Au₅Pd₂La₅ [C2/m]
functional: r²SCAN
intraband plasma frequency: 3.02 eV
RMS Fermi velocity: 3.90 ×10⁵ m/s
bulk resistivity × electron mean free path: 22.4 ×10⁻¹⁶ Ω m²
minimum plasma energy ħω_p: 2.30 eV
ħω_p (max): 3.61 eV
product of resistivity and electron mean free path along the most favourable axis: 16.1 ×10⁻¹⁶ Ω m²

Al10Si2O19 [Pm]
functional: r²SCAN
bulk modulus: 125 GPa
experiment: Al5SiO9.5 (alloy, mullite, Pbam): bulk modulus = 169.4 GPa (single crystal, 298 K, derived from single-crystal elastic constants, Brillouin spectroscopy)

PtCs₃O₂ [Pnnm]
functional: r2SCAN+rVV10
bulk modulus: 26 GPa

BeLiAsO₄ [I4̄]
functional: r²SCAN
ΔHf: -2.12 eV/atom

BiNaO₂ [C2/c]
functional: r²SCAN
bandgap (r2SCAN, SOC not included): 1.53 eV

Fe₂YGe₂ [I4/mmm]
functional: r²SCAN
atomic volume: 16.7 Å3/atom

AgCuScCl6 [C2/c]
functional: r2SCAN+U
magnetic moment per atom: 0.00 μB per atom

Sr2Ni(BO3)2 [C2/m]
functional: HSE
computed band-gap energy: 5.43 eV

NbFeNi [Imma]
functional: r²SCAN
modulus of elasticity in shear: 82.0 GPa
Young's modulus: 215 GPa
Poisson's ratio σ: 0.31
density: 8.71 g/cm³
bulk modulus under hydrostatic loading: 190 GPa
universal anisotropy factor AU: 0.34

Ba4AgSb3O12 [Im-3m]
functional: r²SCAN
4d orbital population per Ag atom (occupied states): 9.8
normalized first moment of the occupied Ag 4d projected density of states about the VBM: -1.77 eV
5p orbital population per Ba atom (occupied states): 5.9
normalized first moment of the occupied Ba 5p projected density of states about the VBM: -11.72 eV
5s orbital population per Sb atom (occupied states): 0.7
normalized first moment of the occupied Sb 5s projected density of states about the VBM: -8.81 eV

ZnTi₄GeC₂ [P6̄m2]
functional: r²SCAN
real dielectric function ε1(633 nm): -2.1
imaginary permittivity ε″ at 633 nm: 19

TaNbC [P3m1]
functional: r²SCAN
σ_abs/V for a small spherical nanoparticle in water at λ = 400–700 nm: 12 μm²/μm³
σ_abs/V for a small spherical nanoparticle in water at λ = 700–1350 nm: 4.9 μm²/μm³

Ca₂Pb₃As₃O₁₂Cl [P6₃/m]
functional: r²SCAN
B/G ratio: 2.38
compressional wave velocity: 4.18 km s⁻¹
shear wave velocity: 2.17 km s⁻¹
average speed of sound: 2.43 km s⁻¹
ΘD: 291 K
minimum lattice thermal conductivity κ_min: 0.77 W/m-K

Al₃Ta₄Y₂C₃ [C2/c]
functional: r²SCAN
net magnetization: 0.045 T
spin polarization at the Fermi level: 0.0 %

Ga₂Ni₃Sr [P6/mmm]
functional: r²SCAN
lightness (L*): 79
CIE 1976 a* coordinate: 5
b*: 22
colour coordinate C* (CIELAB): 22

CaY5 [Amm2]
functional: r²SCAN
magnetic moment per atom: 0.00 μB per atom